Calculated properties

Formula & Symmetry & Case & Method & Density of states within about 0.2 eV of the Fermi energy [states/eV per atom] \\
\hline
TiCd2 & P4/nmm & on the lattice of TiAg2 & vdW-DF-C09 & 0.633 \\